Simulation summary

crystal	space group	method	energy of formation [eV/atom]
Ag1 Cu4 Zr1	F-43m	GGA-PBEsol	-0.18